Computed values

vacancy-compensated Ca-doped Pca2₁ Hf0.5Zr0.5O2, Ca on 3.12% of cation sites and vacancies on 1.56% of O sites, (001) thin film under -1% biaxial strain, one quasirandom Zr16Hf15CaO63 supercell by r2SCAN+rVV10 → mean Born charge of calcium 2.55 e, mean Born charge of hafnium 5.22 e, mean Born charge of zirconium 5.30 e, mean Born charge of oxygen -2.63 e
vacancy-compensated Ca-doped Pca2₁ HfO2, Ca on 3.12% of cation sites and vacancies on 1.56% of O sites, (111) thin film under +3% biaxial strain, one quasirandom Hf31CaO63 supercell by r2SCAN+rVV10 → mean Born charge of calcium 2.52 e, mean Born charge of hafnium 5.17 e, mean Born charge of oxygen -2.58 e